Computed values

formula & symmetry & case & theory & remark & result \\
\hline
Cd$_2$Pt$_3$O$_8$ & C2/m, No. 12 & - & r2SCAN+U & - & volume 12.8 Å³ per atom \\
Tb$_2$Co$_2$In & Cmmm, No. 65 & - & r2SCAN & - & density 8.69 g/cm³; energy above competing phases 4 meV/atom; states at Fermi level 0.56 per eV per atom \\
Sc4Ge3 & I-43d & - & HSE06 & without scattering by electrons; metallic, and in good metals electrons carry most of the heat; the lattice part leaves out scattering by electrons, so may be too high & lattice thermal conductivity along a at 300 K by the Boltzmann equation in HSE06 5.69 W/(m K); lattice thermal conductivity along b at 300 K by the Boltzmann equation in HSE06 5.69 W/(m K); lattice thermal conductivity along c at 300 K by the Boltzmann equation in HSE06 5.69 W/(m K); mean lattice thermal conductivity with one isotope of each element at 300 K by the Boltzmann equation in HSE06 5.82 W/(m K); lattice thermal conductivity in its best direction at 300 K by the Boltzmann equation in HSE06 5.69 W/(m K) \\
ordered CdTe$_{0.75}$S$_{0.25}$ & R3m, No. 160 & - & HISS & - & calculated band gap by HISS 1.37 eV; calculated excess of the least direct gap over the band gap by HISS 0.00 eV \\
Y$_4$GaTe$_3$ & P2/c, No. 13 & - & r2SCAN+rVV10 & - & magnetic moment 0.00 μB per atom \\
ordered Hf$_{0.5}$Zr$_{0.5}$ & P-6m2, No. 187 & spin-orbit: if heavy & the bands' velocities (r2SCAN, with PBEsol's spin-orbit correction) & - & plasma energy in r2SCAN 3.40 eV \\
YCu$_4$Si$_3$ (112) & P4/mmm, No. 123 & - & r2SCAN & - & work function 4.45 eV \\
Y$_2$W$_2$C$_3$ & C2/m, No. 12 & - & r2SCAN & - & shear modulus 117 GPa; Young's modulus 288 GPa \\
GaAl2N3 & Cmc21 & - & r2SCAN+rVV10 & - & formation energy -1.35 eV per atom \\
ordered Hf$_{0.5}$Ti$_{0.5}$N & R-3m, No. 166 & - & r2SCAN & - & shear modulus 179 GPa; Young's modulus 441 GPa \\
orthorhombic intermetallic PrPd₂Sn₄(1 0 0) & Pnma & - & r2SCAN+rVV10 & - & surface energy 0.80 J/m² \\
SrFe2OS2 & Pmmn & - & r2SCAN & - & density 4.13 g/cm³; energy above competing phases -7 meV/atom; cohesive energy 4.79 eV/atom \\